MnPt6In in P4/mmm, No. 123; r2SCAN meta-GGA; free-carrier plasma frequency: 5.26 eV; rms Fermi velocity ⟨v_F²⟩^(1/2): 4.55 ×10⁵ m/s; λ × ρ0: 9.00 ×10⁻¹⁶ Ω m²; smallest intraband plasma frequency: 5.07 eV; maximum plasma energy ħω_p: 5.35 eV; resistivity × MFP along the best axis: 8.80 ×10⁻¹⁶ Ω m²
FeNi in Pmma, No. 51; r2SCAN meta-GGA; free-carrier plasma frequency: 6.81 eV; rms Fermi velocity ⟨v_F²⟩^(1/2): 6.27 ×10⁵ m/s; λ × ρ0: 8.04 ×10⁻¹⁶ Ω m²; smallest intraband plasma frequency: 6.32 eV; maximum plasma energy ħω_p: 7.59 eV; resistivity × MFP along the best axis: 5.58 ×10⁻¹⁶ Ω m²